Calculated properties

Within WC, Heusler Au₂InMn is found to have a formation energy of -0.07 eV per atom.